Computed values

intermetallic RuAl [No. 221], isolated [111] wire in vacuum, 0.44 nm in diameter,, 6-atom Al3Ru3 repeat unit by r2SCAN (remark: magnetic here, unlike the bulk, perhaps spuriously; another spin state competes; another spin state is nearly tied, and may conduct very differently) => DOS at E_F 0.446 states/(eV atom)
MoP [P-6m2], free-standing 2.05 nm diameter [0001] nanowire, 73 atoms per repeat, as Mo37P36 by RPBE on rescaled r2SCAN geometries (remark: functionals differ widely on its moments; its moments gain little, and may vanish with more k-points) => DOS at E_F 0.629 states/(eV atom)
NbP [I41md], free-standing 1.21 nm diameter [100] nanowire, 24 atoms per repeat, as Nb12P12 by RPBE on rescaled r2SCAN geometries (remark: functionals differ widely on its moments; another spin state competes) => DOS at E_F 0.519 states/(eV atom)
Cu [No. 225], randomly distributed substitutional Nb on Cu sites, 12.0 defects per 100 lattice sites by r2SCAN on PBEsol geometries => DOS at E_F 0.45 states/(eV atom)
intermetallic Pt2Al3 [No. 164], isolated 0.21 nm thick (01-12) slab, 3-atomic-layer-thick film by PBEsol on rescaled r2SCAN geometries => DOS at E_F 0.368 states/(eV atom)
Mo [Im-3m], randomly placed Ga atoms on Mo sites, 12.0 per 100 lattice sites by r2SCAN on PBEsol geometries => DOS at E_F 0.55 states/(eV atom)
CoSi (cobalt silicide) [No. 198], randomly distributed N interstitials, 6.2 per 100 host sites, ferromagnetic initial configuration by LDA on PBEsol geometries => DOS at E_F 0.33 states/(eV atom)
Ni [No. 225], isolated 2.94 nm thick (100) slab, 17-atomic-layer-thick film by RPBE on rescaled PBEsol geometries => DOS at E_F 1.74 states/(eV atom)
amorphous phase of Ti45Al30N25, melted and then quenched by LDA on PBEsol geometries (remark: a learned potential made the glass) => density of states at the Fermi energy N(E_F) 0.58 states/(eV atom)
MoSi2 (molybdenum silicide) [No. 139], isolated 1.19 nm thick (101) slab, 12-atomic-layer slab, Si-terminated on both sides, unrelaxed spacing of 0.99 Å to the subsurface Mo layer, ordered H adlayer of 7.4 atoms/nm² on the top surface by PBEsol on rescaled r2SCAN geometries => DOS at E_F per conductor atom 0.361 states/(eV atom)
Ta [No. 229], randomly distributed substitutional W on Ta sites, 25.0 defects per 100 lattice sites by PBEsol => DOS at E_F 1.0 states/(eV atom)
intermetallic CoAl [No. 221], randomly distributed O interstitials, 11.8 per 100 host sites, ferromagnetic initial configuration by LDA on PBEsol geometries (remark: the interstitials may not be on their most stable site; not fully relaxed) => DOS at E_F 0.53 states/(eV atom)
Ru2Si (ruthenium silicide) [No. 62], isolated 0.7 nm thick (100) slab, atomic layers: 16, termination: Ru on Si (both surfaces), as-cut outer layer spacing: 0.18 Å by r2SCAN (remark: magnetic here, unlike the bulk, perhaps spuriously; functionals differ widely on its moments) => DOS at E_F 0.886 states/(eV atom)
Re [No. 194], isolated [2-1-10] wire in vacuum, 0.64 nm in diameter,, 6 atoms per period by PBEsol + non-self-consistent spin-orbit coupling on rescaled r2SCAN geometries => DOS at E_F 1.12 states/(eV atom)
intermetallic AuAl2 [No. 225], isolated 1.49 nm thick (110) slab, 7-atomic-layer-thick film by RPBE on rescaled r2SCAN geometries => DOS at E_F 0.367 states/(eV atom)
CoSi2 (cobalt silicide) [No. 225], isolated 1.13 nm thick (110) slab, slab of 6 atomic layers, ordered H adlayer (5 atoms/nm²) on the top surface by PBEsol on rescaled r2SCAN geometries => DOS at E_F per conductor atom 0.421 states/(eV atom)
intermetallic Ni3Al [No. 221], vacancies created by randomly removing Al atoms, 23% of Al sites or 5.8 defects per 100 total sites, initial magnetic moments parallel by PBEsol (remark: any ferromagnetism of this host is weak, and may not be real) => DOS at E_F 0.89 states/(eV atom)
amorphous phase of Ru45Al30N25, melted and then quenched by LDA on PBEsol geometries (remark: its elements have begun to separate, so it may depend on the cell's size; not fully relaxed; a learned potential made the glass) => density of states at the Fermi energy N(E_F) 0.56 states/(eV atom)
intermetallic Nb3Al [No. 223], isolated 1.5 nm thick (100) slab, 11 atomic layers thick, with two Al/Nb-terminated surfaces by RPBE on rescaled r2SCAN geometries (remark: functionals differ widely on its moments) => DOS at E_F 1.36 states/(eV atom)
intermetallic Al3Sc [No. 221], randomly distributed substitutional Ga on Al sites, 25.0 defects per 100 lattice sites, i.e. 33% of the Al sublattice by PBEsol => DOS at E_F 0.36 states/(eV atom)
intermetallic Ni2Al3 [No. 164], isolated [10-10] wire in vacuum, 0.61 nm in diameter,, 15-atom Al9Ni6 repeat unit by PBEsol on rescaled r2SCAN geometries => DOS at E_F 0.268 states/(eV atom)
Zr4Al3 [P6/mmm], randomly placed Al atoms on Zr sites, 6.2 per 100 lattice sites, or 11% of the Zr sites by r2SCAN on PBEsol geometries => DOS at E_F 0.47 states/(eV atom)
amorphous phase of Ru36Si54N10, melted and then quenched by LDA on PBEsol geometries (remark: a learned potential made the glass) => density of states at the Fermi energy N(E_F) 0.27 states/(eV atom)
TiN [Fm-3m], randomly placed Ta atoms on Ti sites, 12.0 per 100 lattice sites, or 24% of the Ti sites by PBEsol => DOS at E_F 0.44 states/(eV atom)